DFT results

1. orthorhombic Ag1 Al1 Hg2 S4 [Ama2, no. 40]: HSE06 crystallographic density Dx 5.754 g/cm³, average nearest-neighbor distance 2.383 Å, lattice parameter a 7.887 Å, b 7.968 Å, c-axis length 12.20 Å, average distance from Hg to its 4 nearest neighbors 2.583 Å
2. tetragonal As4 Ge1 Sn1 Zn2 [I-4, no. 82]: PBEsol crystallographic density Dx 5.434 g/cm³, average nearest-neighbor distance 2.464 Å, lattice parameter a 5.753 Å, c-axis length 11.48 Å, average distance from Sn to its 4 nearest neighbors 2.614 Å, average distance from Ge to its 4 nearest neighbors 2.456 Å
3. tetragonal Au4 Fe1 Mn1 Zn2 [P4/mmm, no. 123]: PBEsol crystallographic density Dx 14.11 g/cm³, average nearest-neighbor distance 2.693 Å, average distance from Mn to its 8 nearest neighbors 2.714 Å, average distance from Fe to its 8 nearest neighbors 2.686 Å
4. monoclinic Bi1 Lu1 O8 Sb1 Y1 [C2, no. 5]: HSE06 crystallographic density Dx 7.979 g/cm³, average nearest-neighbor distance 2.024 Å, lattice parameter a 7.037 Å, b 10.97 Å, c-axis length 5.106 Å, cell angle beta (conventional cell) 130.3 deg
5. monoclinic Ag3 Cu1 S8 Si2 Zn2 [C2, no. 5]: HSE06 crystallographic density Dx 4.240 g/cm³, average nearest-neighbor distance 2.253 Å, lattice parameter a 7.979 Å, b 10.21 Å, c-axis length 7.984 Å, cell angle beta (conventional cell) 90.10 deg
6. orthorhombic Ag2 Ir4 Rh1 [Cmcm, no. 63]: r2SCAN crystallographic density Dx 17.20 g/cm³, average nearest-neighbor distance 2.675 Å, lattice parameter a 3.872 Å, b 27.95 Å, c-axis length 3.881 Å, average distance from Rh to its 12 nearest neighbors 2.791 Å
7. rhombohedral Fe1 In3 Ir4 O14 [R-3m, no. 166]: PBEsol (remark: doubtful) crystallographic density Dx 9.453 g/cm³, average distance from Fe to its 8 nearest neighbors 2.271 Å
8. Nb3Ag [Fm-3m]: r2SCAN crystallographic density Dx 9.006 g/cm³, average nearest-neighbor distance 2.850 Å, lattice parameter a 6.582 Å, average distance from Nb to its 8 nearest neighbors 2.850 Å, average distance from Ag to its 8 nearest neighbors 2.850 Å
9. orthorhombic Ag5 Al1 Pd3 [Imm2, no. 44]: r2SCAN crystallographic density Dx 10.15 g/cm³, average nearest-neighbor distance 2.733 Å, lattice parameter a 3.880 Å, b 8.742 Å, c-axis length 8.545 Å, average distance from Pd to its 12 nearest neighbors 2.835 Å
10. monoclinic Al8 Bi3 P5 [Pm, no. 6]: HSE06 crystallographic density Dx 4.294 g/cm³, average nearest-neighbor distance 2.438 Å, lattice parameter a 8.213 Å, b 4.087 Å, c-axis length 12.21 Å, cell angle beta (conventional cell) 109.6 deg
11. orthorhombic Al1 Ir3 Rh3 Ti1 [Fmmm, no. 69]: r2SCAN crystallographic density Dx 14.24 g/cm³, average nearest-neighbor distance 2.671 Å, lattice parameter a 7.650 Å, b 7.653 Å, c-axis length 15.29 Å, average distance from Al to its 12 nearest neighbors 2.700 Å
12. monoclinic Ag2 Al3 Ca2 Ga3 [C2, no. 5]: r2SCAN crystallographic density Dx 4.900 g/cm³, average nearest-neighbor distance 2.714 Å, lattice parameter a 5.809 Å, b 11.76 Å, c-axis length 5.814 Å, cell angle beta (conventional cell) 90.33 deg
13. Rb2MgCrH6 [P-3m1]: HSE06 crystallographic density Dx 2.613 g/cm³, average nearest-neighbor distance 2.052 Å, lattice parameter a 6.089 Å, c-axis length 5.013 Å, average distance from Rb to its 18 nearest neighbors 3.360 Å
14. Ca2FeRu3Si2P2 [C2]: r2SCAN crystallographic density Dx 5.809 g/cm³, average nearest-neighbor distance 2.448 Å, lattice parameter a 5.742 Å, b 9.665 Å, c-axis length 5.742 Å, cell angle beta (conventional cell) 90.31 deg
15. orthorhombic Mo1 Si4 V1 [Cmme, no. 67]: r2SCAN crystallographic density Dx 5.527 g/cm³, average nearest-neighbor distance 2.554 Å, lattice parameter a 4.475 Å, b 7.792 Å, c-axis length 8.933 Å, average distance from Si to its 10 nearest neighbors 2.589 Å
16. orthorhombic Se1 Te1 Zn2 [Pmc21, no. 26]: PBEsol crystallographic density Dx 5.581 g/cm³, average nearest-neighbor distance 2.493 Å, lattice parameter a 4.137 Å, b 7.145 Å, c-axis length 6.791 Å, average distance from Te to its 4 nearest neighbors 2.613 Å
17. orthorhombic Ga6 La3 Sc4 Y2 [F222, no. 22]: r2SCAN crystallographic density Dx 5.214 g/cm³, average nearest-neighbor distance 2.839 Å, lattice parameter a 6.369 Å, b 12.49 Å, c-axis length 19.11 Å, average distance from Sc to its 8 nearest neighbors 3.048 Å
18. tetragonal Co1 Ni4 Pd4 [I4/mmm, no. 139]: r2SCAN crystallographic density Dx 10.37 g/cm³, average nearest-neighbor distance 2.550 Å, lattice parameter a 7.914 Å, c-axis length 3.678 Å, average distance from Pd to its 12 nearest neighbors 2.640 Å
19. monoclinic Ca4 Mg1 O6 Sr1 [C2/m, no. 12]: HSE06 crystallographic density Dx 3.718 g/cm³, average nearest-neighbor distance 2.311 Å, lattice parameter a 5.847 Å, b 10.20 Å, c-axis length 5.821 Å, cell angle beta (conventional cell) 108.7 deg
20. monoclinic Ca3 Cd1 O5 Sr1 [Cm, no. 8]: r2SCAN crystallographic density Dx 4.620 g/cm³, average nearest-neighbor distance 2.369 Å, lattice parameter a 11.40 Å, b 3.447 Å, c-axis length 8.413 Å, cell angle beta (conventional cell) 119.5 deg
21. triclinic Ba3 Sn2 Sr1 Te6 [P1, no. 1]: HSE06 (remark: doubtful: the cells may differ in a second way, such as a distortion that only some of them made, so their differences needn't come from the stated change) crystallographic density Dx 5.191 g/cm³, average nearest-neighbor distance 3.161 Å, b 8.317 Å, c-axis length 9.659 Å
22. orthorhombic O8 Sn1 Ti1 Zr2 [C222, no. 21]: HSE06 crystallographic density Dx 4.932 g/cm³, average nearest-neighbor distance 2.001 Å, lattice parameter a 5.543 Å, b 10.44 Å, c-axis length 5.549 Å, average distance from Ti to its 6 nearest neighbors 1.972 Å
23. monoclinic Ni6 Pd1 Pt3 [Pm, no. 6]: r2SCAN crystallographic density Dx 13.63 g/cm³, average nearest-neighbor distance 2.506 Å, lattice parameter a 6.343 Å, b 2.674 Å, c-axis length 7.727 Å, cell angle beta (conventional cell) 104.0 deg
24. monoclinic Ca4 Co1 Mg2 Rh3 [C2, no. 5]: PBEsol crystallographic density Dx 4.614 g/cm³, average nearest-neighbor distance 2.724 Å, lattice parameter a 9.668 Å, b 5.619 Å, c-axis length 8.510 Å, cell angle beta (conventional cell) 116.2 deg